DFT results

compound & case & theory & remark & ω_soft (E ∥ a) [cm⁻¹] & frequency of the b-polarised soft phonon [cm⁻¹] & wavenumber of the soft transverse optical phonon polarised along c [cm⁻¹] & a-axis soft-mode contribution normalized to the a-axis ionic dielectric constant & soft-mode dielectric strength normalised to the sum over all polar phonons (E ∥ b) & relative weight of the soft mode in the phonon part of the permittivity (E ∥ c) \\
\hline
perovskite BaTiO3 with 1 K for Ba and 1 Nb for Ti per 8 formula units & one quasi-random cell, stress-free, space group Cm, pseudocubic axes a ≤ b ≤ c & LDA & the same calculation in r2SCAN+rVV10 missed its lab check; the cell is polar, so this may be a frozen ferroelectric's response & 153 & 162 & 162 & 0.22 & 0.16 & 0.16 \\